First-principles data

| formula | symmetry | method | result | experiment |
|---|---|---|---|---|
| BiI2LiO | P4/nmm | rev-vdW-DF2 | D_calc 6.33 g/cm^3; signed distance to the hull of all other phases (positive above) 12 meV per atom | - |
| ilmenite-type zinc metatitanate | R-3 | r2SCAN | D_calc 5.20 g/cm^3; signed distance to the hull of all other phases (positive above) 9 meV per atom; cohesive energy 5.59 eV/atom | density = 5.16 g/cm³ |
| Ga3O7Sb | R-3c | r2SCAN | D_calc 6.01 g/cm^3; signed distance to the hull of all other phases (positive above) 134 meV per atom; cohesive energy 4.61 eV/atom | - |
| O8SbTa2Tb | C2 | r2SCAN | D_calc 8.45 g/cm^3 | - |
| hexagonal potassium hexafluorogermanate | P63mc | r2SCAN | D_calc 3.38 g/cm^3; signed distance to the hull of all other phases (positive above) -64 meV per atom; cohesive energy 4.20 eV/atom | K2GeF6 (hexagonal): density = 3.32 g/cm³ |
| lanthanum vanadium germanide LaVGe3 | P63/mmc | r2SCAN+rVV10 | D_calc 6.95 g/cm^3; signed distance to the hull of all other phases (positive above) -55 meV per atom; cohesive energy 4.93 eV/atom; density of states at the Fermi level 0.13 per eV per atom | - |
| Pd5SnSi | P4/mmm | r2SCAN | D_calc 10.29 g/cm^3; signed distance to the hull of all other phases (positive above) -21 meV per atom; cohesive energy 4.67 eV/atom; density of states at the Fermi level 0.15 per eV per atom | - |
| Na14F13 | Fm-3m | r2SCAN | D_calc 2.73 g/cm^3; signed distance to the hull of all other phases (positive above) 84 meV per atom; cohesive energy 3.74 eV/atom | - |
| intermetallic NiCuGa | P4mm | r2SCAN | D_calc 8.98 g/cm^3; cohesive energy 3.99 eV/atom; density of states at the Fermi level 0.402 per eV per atom | - |
| zirconium niobium silicide ZrNbSi | I4/mmm | r2SCAN | D_calc 6.48 g/cm^3; cohesive energy 6.39 eV/atom; density of states at the Fermi level 0.446 per eV per atom | - |
| Tl3VO4 | Imm2 | r2SCAN | D_calc 7.68 g/cm^3; cohesive energy 4.46 eV/atom | - |
| PbNbS2 | P63/mmc | r2SCAN | D_calc 6.83 g/cm^3; density of states at the Fermi level 0.26 per eV per atom | - |